Calculations on tetragonal TiZnMg$_2$ (space group P4/mmm) with HSE06 (remark: without LO-TO splitting) yield a top zone-centre optical mode of 333 1/cm.
Calculations on rhombohedral LiZnSeH (space group R$\bar{3}$m) with HSE06 yield a CBM effective mass of 0.53 m_0.